Calculated properties

1. hydroxylated (0001) surface of α-quartz SiO2 with 9.7 geminal silanol groups nm⁻², etch step (*O)SiF3 + HF(g) → *OH + SiF4(g) (HF breaking the last Si-O back bond, with a neighbouring group of the surface as the proton's relay; once the site has reacted with 1 HF), lateral cell area of 1.44 nm²: RPBE//r²SCAN+rVV10 (remark: not checked against measurements) ΔE_ads before reaction (negative if bound) -0.26 eV, net reaction energy including product desorption, relative to the separated reactants -1.08 eV, energy of the adsorbed product state with respect to the separated reactants -0.78 eV, reaction energy of the product desorption step -0.30 eV